Task: estimate the PBE0-D3(BJ) result for gaseous Cr(CO)5(N2).
Answer: shortest centre–ligand Cr–C bond length 1.859 angstrom, longest Cr–C coordination distance at the Cr center 1.895 angstrom, R(Cr-N), central atom-ligand 1.973 angstrom, IAO net atomic charge on the central chromium atom 0.33 e and Bader charge of the central Cr atom 1.19 e

Q: What does ωB97X-D3(BJ) give for gaseous Cr(CO)5⁺ (doublet, cation of: pentacarbonylchromium) (remark: a ground state's spin is unsure)?
A: The center-to-ligand d_min(Cr–C) is 1.972 angstrom, the longest center-to-ligand Cr–C distance is 1.996 angstrom, the minimum C-Cr-C angle is 85 deg and the widest C–Cr–C angle is 177 deg.

Task: estimate the PBE0-D3(BJ) result for gaseous Cr(CO)5(OH2) (remark: a structure keeps a stray imaginary mode).
Answer: shortest centre–ligand Cr–C bond length 1.826 angstrom, longest Cr–C coordination distance at the Cr center 1.894 angstrom, R(Cr-O), central atom-ligand 2.221 angstrom, IAO net atomic charge on the central chromium atom 0.37 e and Bader charge of the central Cr atom 1.19 e

Q: What does PBE0-D3(BJ) give for gaseous Cr(CO)5(py) (py: pyridine)?
A: The shortest centre–ligand Cr–C bond length is 1.837 angstrom, the longest Cr–C coordination distance at the Cr center is 1.884 angstrom, the R(Cr-N), central atom-ligand is 2.153 angstrom, the IAO net atomic charge on the central chromium atom is 0.36 e and the Bader charge of the central Cr atom is 1.20 e.

Q: What does PBE0-D3(BJ) give for gaseous Cr(CO)5(PMe3)?
A: The shortest centre–ligand Cr–C bond length is 1.853 angstrom, the longest Cr–C coordination distance at the Cr center is 1.873 angstrom, the R(Cr-P), central atom-ligand is 2.339 angstrom, the IAO net atomic charge on the central chromium atom is 0.26 e and the Bader charge of the central Cr atom is 1.09 e.